Calculated properties

ZnPSeS2 (space group C2/m) / r2SCAN+rVV10 / effective electron mass at 4° to the a direction: 0.22 m_0 / electron effective mass along b: 0.23 m_0 / effective electron mass at 4° to the ab-plane normal: 0.62 m_0